Computed values

Calculations on BiPd4InSb2 (Cc) with DFT (PBEsol) yield a formation energy of -0.43 eV/atom.
Calculations on NiCo7 (I4/mmm) with DFT (r2SCAN) yield a density of states within about 0.2 eV of the Fermi level of 0.893 states/eV per atom, a spin polarisation near the Fermi level of -70.61 % and a largest spin moment on one atom of 2.010 μB.